Simulation summary

With r²SCAN+SOC, we obtain for Ir at the Ge position (IrGe) in copper germanium telluride (Cu2GeTe3) (space group Cm, monoclinic) (1 in 5) (remark: doubtful: it includes the strain energy of another functional's geometry) a ΔE_sub of 0.7 eV.

Calculations on W at the Ti position (WTi) in TiPd2Au4 (space group C2/m, monoclinic) (1 in 4) with HSE06 yield a ΔE_sub of 2.9 eV.

Calculations on Ga at the Al position (GaAl) (next to 10 Al and 3 Co) in Co2Al5 (space group P63/mmc, hexagonal) (1 in 20) with LDA (remark: doubtful: it includes the strain energy of another functional's geometry) yield a ΔE_sub of 0.3 eV.

Calculations on Ga substituting for Mg (site 2 of 2) in Mg2SnSiAs4 (space group I-4) (1 in 10) with PET-MAD-S 1.6+D3(BJ) (machine-learned potential) yield a ΔE_sub of 0.8 eV.

Calculations on Ti at the Sc position (TiSc) in Y4ScAs5 (space group I4/m, tetragonal) (1 in 4) with BEEF-vdW (remark: doubtful: it includes the strain energy of another functional's geometry) yield a ΔE_sub of 1.5 eV.

With r²SCAN+rVV10+SOC, we obtain for Ag at the Ti position (AgTi) in ZrTiCu (space group P4/nmm, tetragonal) (1 in 8) (remark: doubtful: it includes the strain energy of another functional's geometry) a ΔE_sub of 1.4 eV.

Calculations on Se substituting for Te in Nb3AsTe3 (space group P63/m) (1 in 18) with PET-OMAD-S (machine-learned potential) yield a ΔE_sub of -0.7 eV.

With PBEsol, we obtain for Mo at the vanadium position (Mo_V) (site 1 of 2) in TaNbV2O6 (space group R3, rhombohedral) (1 in 8) a ΔE_sub of 1.4 eV.

Calculations on Cl at the N position (ClN) in zinc-blende indium nitride (1 in 16) with r2SCAN (remark: doubtful) yield a ΔE_sub of 0.5 eV.

Calculations on In at the Al position (InAl) in alumina (Al2O3) (space group Pbcn, orthorhombic) (1 in 16) with HSE06 yield a ΔE_sub of 4.7 eV.

With r²SCAN+D3(BJ)-ATM, we obtain for Bi at the Ti position (BiTi) in anatase titanium dioxide (1 in 10) a ΔE_sub of 8.3 eV.

Calculations on Hf substituting for Zr (site 1 of 2) in Zr4C2SbS (space group P-6m2) (1 in 16) with PET-OMat-S (machine-learned potential) yield a ΔE_sub of 0.1 eV.

Calculations on Si at the P position (SiP) in Ag3PSe4 (space group P-43n, cubic) (1 in 4) with mBEEF (remark: doubtful: it includes the strain energy of another functional's geometry) yield a ΔE_sub of -1.0 eV.

With PET-OMat-S (machine-learned potential), we obtain for Nb substituting for Ti (next to 3 C and 3 N) in Ti2Mo2CN3 (space group P3m1) (1 in 8) a ΔE_sub of 1.2 eV.

With SevenNet-l3i5 (machine-learned potential), we obtain for F at the Cl position (FCl) (next to 1 Au) in Cs2CuAuCl6 (space group I4/mmm, tetragonal) (1 in 18) a ΔE_sub of -1.1 eV.

With PBEsol, we obtain for Ni substituting for B in Cu2AlBSe4 (space group I-4) (1 in 4) (remark: doubtful) a ΔE_sub of 0.2 eV.

With LDA, we obtain for Mn substituting for Ni (site 2 of 4) in Sc3Ni7P4 (space group C2/m) (1 in 14) (remark: doubtful: it includes the strain energy of another functional's geometry) a ΔE_sub of 0.8 eV.

Calculations on Ga at the Si position (GaSi) in HfNi4Si2 (space group P42/mnm, tetragonal) (1 in 8) with PBEsol yield a ΔE_sub of 1.1 eV.

With r²SCAN-L, we obtain for Hg substituting for Au in Au3Ag3Al2 (space group P-62m) (1 in 9) (remark: doubtful: it includes the strain energy of another functional's geometry) a ΔE_sub of 1.1 eV.

With r²SCAN+SOC, we obtain for Ge at the C position (Ge_C) (next to 3 Nb and 3 Ta) in VNb2TaC4 (space group R-3m, rhombohedral) (1 in 16) a ΔE_sub of 4.2 eV.

With LDA, we obtain for Sb at the Ti position (SbTi) in HfTiS2Se2 (space group P2/m, monoclinic) (1 in 4) (remark: doubtful: it includes the strain energy of another functional's geometry) a ΔE_sub of 3.7 eV.

Calculations on Se at the Cl position (SeCl) in potassium hexachloromanganate(IV) (K2MnCl6) (space group Fm-3m, cubic) (1 in 24) with MACE-MPA-0 (machine-learned potential) yield a ΔE_sub of 2.0 eV.

With PBEsol, we obtain for Zr at the Hf position (ZrHf) in HfTi5C3 (space group C2/m, monoclinic) (1 in 4) a ΔE_sub of 0.2 eV.

Calculations on Ga at the Al position (GaAl) in Y4AlS3 (space group Cmmm, orthorhombic) (1 in 4) with PBEsol yield a ΔE_sub of -1.0 eV.

With HSE06, we obtain for Au at the Pt position (AuPt) in PtCu6 (space group R-3m, rhombohedral) (1 in 4) a ΔE_sub of 0.5 eV.

Calculations on Zn substituting for Hg (site 1 of 2) in LiHg2AlSe4 (space group I-4) (1 in 10) with r²SCAN-L (remark: doubtful: it includes the strain energy of another functional's geometry) yield a ΔE_sub of -1.2 eV.

With PBEsol, we obtain for Rh substituting for Bi in rhombohedral Bi (space group R-3m) (1 in 32) a ΔE_sub of 0.6 eV.

Calculations on Na substituting for Pb (site 4 of 4) in Pb7STe6 (space group P-1) (1 in 14) with rMS-RPBEl (remark: doubtful: it includes the strain energy of another functional's geometry) yield a ΔE_sub of -0.6 eV.

Calculations on Te substituting for S (site 2 of 6) in Cd7S6Se (space group R3m) (1 in 18) with r2SCAN yield a ΔE_sub of 0.7 eV.

Calculations on Nb at the W position (NbW) in chi-WCo3 (1 in 6) with PBEsol yield a ΔE_sub of -0.4 eV.

With rev-vdW-DF2, we obtain for S at the Te position (STe) (site 2 of 2) in Pt3Se4Te2 (space group R3, rhombohedral) (1 in 8) a ΔE_sub of 0.0 eV.

With r2SCAN, we obtain for In substituting for W in WV2O6 (space group P42/mnm) (1 in 4) (remark: doubtful) a ΔE_sub of 1.8 eV.